With DFT (LDA), we obtain for Be5STe4 [R3m] (+2% biaxial strain in the (10-10) plane) a calculated band gap of 1.42 eV.
Calculations on hexagonal ScNiSn [No. 186] with WC yield a density of states within about 0.2 eV of the Fermi level of 0.774 states/eV per atom.
Calculations on monoclinic Li₂Al₂Te₃Se [No. 5] with DFT-PBEsol yield a static dielectric constant of 8.3.
Calculations on rhombohedral MgLaLuSiO₆ [No. 146] with r2SCAN+D4 yield a lowest optical phonon at the zone centre (negative if imaginary) of 108.2 cm⁻¹, a mean electronic relative permittivity of 4.069, a long-wavelength refractive index (mean over directions) of 2.017 and a birefringence (extraordinary less ordinary index) of -0.029.
Calculations on hexagonal CsAcSe₂ [No. 194] with DFT-r2SCAN yield a density of 5.522 g/cm³, a mean distance to the nearest neighbour of 3.280 Å, a lattice constant a of 4.621 Å, a lattice constant c of 16.84 Å and a mean distance from the Se site to its 3 nearest neighbours of 3.143 Å.
Calculations on orthorhombic ZrPtPd₂ [No. 63] with DFT-PBEsol yield a volume of 15.8 Å³ per atom.
With DFT-HSE06, we obtain for trigonal InGa₂N₂As [No. 156] (+3.6% biaxial strain in the (10-10) plane) a density of states within about 0.2 eV of the Fermi level of 0.067 states/eV per atom, an energy relative to the unstrained cell of 26.04 meV/atom and a mean in-plane stress, positive in tension of 7.149 GPa.
Calculations on SrPd2P2 [P4/mmm] with DFT-r2SCAN yield a phonon-limited resistivity at 300 K of 29.6 μΩ cm.
Calculations on Ga6AlP3As4 [R3m] with DFT (LDA) yield a calculated smallest direct gap of 0.793 eV.
Calculations on Mg2Hg4Se5S [Cm] (+1.5% biaxial strain in the (100) plane, other dimensions held) with DFT-r2SCAN yield a lowest optical phonon at the zone centre (negative if imaginary) of 23.82 cm⁻¹.
Calculations on tetragonal AgCuIn₂Te₄ [No. 121] with DFT-HSE06 yield a calculated smallest direct gap of 0.682 eV and a hole mass (harmonic mean over directions) of 0.170 m_e.
Calculations on rhombohedral CuSnAsSb [No. 160] with DFT-r2SCAN yield a formation energy of 0.09 eV per atom.